| Compound | Symmetry | Functional | Plasma frequency ω_p [eV] | Fermi-surface rms average of v_F [×10⁵ m/s] | Figure of merit ρ_0λ [×10⁻¹⁶ Ω m²] | Lowest free-carrier plasma energy [eV] | ω_p,max [eV] | ρ_0λ along the best axis [×10⁻¹⁶ Ω m²] |
|---|---|---|---|---|---|---|---|---|
| Sc4Rh2Pd | R-3m | r2SCAN meta-GGA | 4.08 | 4.83 | 14.8 | 4.05 | 4.13 | 14.2 |
| La5Au4In | P4/mmm | r2SCAN meta-GGA | 4.21 | 5.26 | 15.9 | 4.04 | 4.29 | 15.3 |
| MnFeGa | Pnma | r2SCAN meta-GGA | 4.15 | 4.66 | 16.7 | 3.56 | 5.06 | 11.9 |
| SrNiHf2N4 | Cmcm | r2SCAN meta-GGA | 1.84 | 3.66 | 53.8 | 0.65 | 2.89 | 22.0 |
| RuCuAl2 | P4/mmm | r2SCAN meta-GGA | 5.79 | 7.36 | 12.3 | 5.05 | 6.12 | 11.9 |
| AlTi4N2S | P-6m2 | r2SCAN meta-GGA | 3.58 | 3.30 | 14.1 | 2.49 | 4.01 | 11.3 |
| Sr2Rh4Ge3Sb | P-4m2 | r2SCAN meta-GGA | 3.55 | 4.46 | 18.9 | 2.05 | 4.10 | 14.0 |
| Rh3InPbS2 | R-3m | r2SCAN meta-GGA | 2.00 | 3.40 | 47.7 | 1.49 | 2.21 | 37.1 |